Computed values

According to DFT (r2SCAN), Pd2Cu2Au7 in Immm has an unscreened plasma energy of the conduction electrons of 6.15 eV, a smallest eigenvalue of the unscreened plasma frequency tensor of 5.38 eV, a quasi-static Q_LSPR (−ε1/ε2) at 633 nm of 0.48, a fraction of incident sunlight absorbed by an opaque specimen of 32 %, a visible light transmittance of a 10 nm film of 32 % and a hyperbolic bandwidth of 0.00 eV.